{"compound": "amorphous HfO2 with 6.7 OH per 100 Å² of surface", "system": "reaction pyrrole → NC4H4* + H* (by N-H scission), 1.19 nm² periodic slab model", "method": "optB88-vdW//r2SCAN+rVV10", "remark": "not checked against measurements; one patch of a glass that a learned potential made", "ΔE_rxn (separated reactants → adsorbed products, surface annealed) [eV]": -0.61}
{"compound": "reaction AlCpI2* → AlI2* + (Cp)* on Al/Rh-terminated RhAl(110)", "method": "RPBE//rev-vdW-DF2", "remark": "this method puts whole depositions too far uphill; a pose with a barely broken bond is lower", "surface reaction energy ΔE, each adsorbate in its own cell [eV]": -0.39}